First-principles data

Cu3TiO6 (space group No. 12)
functional: DFT-r2SCAN
largest atomic moment: 0.89 μB
magnetisation: 0.00 T
lead of parallel spins over the best other order: -3 meV per magnetic atom

Rb3Pd4F12 (space group No. 229)
functional: r2SCAN+rVV10
largest atomic moment: 0.90 μB
magnetisation: 0.00 T
size of the spin polarisation at Fermi level: 0.00 %
lead of parallel spins over the best other order: -125 meV per magnetic atom